Calculations on YPt2Al [P63/mmc] with r²SCAN yield a Fermi-level density of states g(EF) in the presence of SOC of 0.49 per eV per atom and a cohesion energy calculated with SO coupling of 5.73 eV atom⁻¹. Calculations on CoRhSb2 [Pmma] with r²SCAN yield a Fermi-level density of states g(EF) in the presence of SOC of 0.47 per eV per atom. Calculations on Ba5Pt [Pmma] with r²SCAN yield a Fermi-level density of states g(EF) in the presence of SOC of 0.92 per eV per atom. Calculations on Ga5Sn4 [I4/mmm] with r²SCAN yield a Fermi-level density of states g(EF) in the presence of SOC of 0.40 per eV per atom. With r²SCAN, we obtain for TmAu4 [I4/m] a Fermi-level density of states g(EF) in the presence of SOC of 0.28 per eV per atom. Calculations on Y6CoTe2 [Amm2] with r²SCAN+rVV10 yield a Fermi-level density of states g(EF) in the presence of SOC of 0.79 per eV per atom. With r²SCAN, we obtain for Ta3Fe [Pm-3n] a Fermi-level density of states g(EF) in the presence of SOC of 0.68 per eV per atom and a cohesion energy calculated with SO coupling of 6.77 eV atom⁻¹. Calculations on TiTaSi [Fddd] with r²SCAN yield a Fermi-level density of states g(EF) in the presence of SOC of 0.66 per eV per atom and a cohesion energy calculated with SO coupling of 6.28 eV atom⁻¹. Calculations on YPdPt4 [F-43m] with r²SCAN yield a Fermi-level density of states g(EF) in the presence of SOC of 0.52 per eV per atom. With r²SCAN, we obtain for NiPtAu2 [P4mm] a Fermi-level density of states g(EF) in the presence of SOC of 0.73 per eV per atom. Calculations on Fr2Al2Sb3 [C2/m] with r²SCAN+rVV10 yield a Fermi-level density of states g(EF) in the presence of SOC of 0.23 per eV per atom. Calculations on In7GaSn4 [C2/m] with r²SCAN yield a Fermi-level density of states g(EF) in the presence of SOC of 0.48 per eV per atom. With r²SCAN+rVV10, we obtain for Ba6Sb2AsSe [P21/c] a Fermi-level density of states g(EF) in the presence of SOC of 0.33 per eV per atom. With r²SCAN, we obtain for Au6InGa [P4/mmm] a Fermi-level density of states g(EF) in the presence of SOC of 0.32 per eV per atom. With r²SCAN+rVV10, we obtain for KCuAm2Se4 [Cmcm] a Fermi-level density of states g(EF) in the presence of SOC of 0.89 per eV per atom. With r²SCAN, we obtain for Pt8ZnB2 [C2/m] a Fermi-level density of states g(EF) in the presence of SOC of 0.43 per eV per atom and a cohesion energy calculated with SO coupling of 5.17 eV atom⁻¹.